First-principles data

With LDA, we obtain for a tetragonal W8Ru(100) slab (No. 139) (9.4 Å thick film) a work function of 3.8 eV.
With r2SCAN+SOC, we obtain for a tetragonal Sc5PtAu4(101) slab (No. 123) (9.9 Å thick film) a work function of 3.7 eV.
Calculations on an orthorhombic TiNiP(001) slab (No. 62) (3.4 Å thick film) with HSE yield a work function of 3.5 eV.
Calculations on a monoclinic Y3Zn2Si4(010) slab (No. 12) (8.1 Å thick film) with vdW-DF2 yield a work function of 4.3 eV.
With HSE, we obtain for a rhombohedral Ba2Pd6GaAs(11-20) slab (No. 166) (9.9 Å thick film) a work function of 3.8 eV.
Calculations on a hexagonal Ti3Sn(0001) slab (9.4 Å thick film) with LDA yield a work function of 4.6 eV.
Calculations on a rhombohedral MgCu5(10-10) slab (No. 155) (3.9 Å thick film) with r²SCAN yield a work function of 3.9 eV.
With HSE, we obtain for a slab cut parallel to the (100) plane of V2WSi2 (~10 Å thick, indexed on the ordered crystal's axes, outermost V replaced by Nb) a work function of 4.3 eV.
With r2SCAN+rVV10, we obtain for a tetragonal Ti3WIr2(101) slab (No. 123) (8.8 Å thick film) a work function of 4.3 eV.
With HSE, we obtain for a rock salt CeO(001) slab (9.8 Å thick film) a work function of 2.1 eV.
With LDA, we obtain for the (101) surface of Hf2Ge (I4/mcm) (6.1 Å film) a work function of 3.4 eV.
Calculations on a monoclinic Mn3Ga2Al2(100) slab (No. 12) (8.1 Å thick film) with LDA yield a work function of 4.6 eV.
With GGA-PBEsol, we obtain for the (100) surface of MoCo3Ni4 (I4/mmm) (8.7 Å film) a work function of 4.8 eV.
With GGA-PBEsol, we obtain for an orthorhombic Ca6Pd5Ag(010) slab (No. 65) (22.3 Å thick film) a work function of 2.9 eV.
Calculations on the neutral selenium vacancy (VSe) (site 1 of 5) in a sheet of Hf2TaSSe5 (27-atom simulation cell) with r²SCAN yield a work function of 4.9 eV.
Calculations on a tetragonal HfPdCuSi2(100) slab (No. 119) (5.6 Å thick film) with GGA-PBEsol yield a work function of 4.7 eV.
With GGA-PBEsol, we obtain for a rhombohedral Au2Cu3(0001) slab (No. 166) (10.7 Å thick film) (remark: doubtful) a work function of 4.8 eV.
Calculations on a rhombohedral La2CuAl6Si4(10-11) slab (No. 166) (10.8 Å thick film) with r²SCAN yield a work function of 3.5 eV.
Calculations on the (100) surface of CeCuOTe (P4/nmm) (4.0 Å film) with PBEsol+SOC yield a work function of 3.3 eV.
Calculations on a hexagonal CsC8(10-10) slab (No. 191) (8.6 Å thick film) with GGA-PBEsol yield a work function of 2.9 eV.
With HSE, we obtain for a L12 ScRh3(111) slab (9.0 Å thick film) a work function of 4.0 eV.
With TM, we obtain for a rhombohedral NaZrS2(11-20) slab (No. 166) (9.1 Å thick film) a work function of 3.2 eV.
With r2SCAN+rVV10, we obtain for a tetragonal Ta4Ir5Zn(101) slab (No. 123) (11.4 Å thick film) a work function of 4.4 eV.
Calculations on a tetragonal PrTeCl(100) slab (No. 129) (6.6 Å thick film) with GGA-PBEsol yield a work function of 4.9 eV.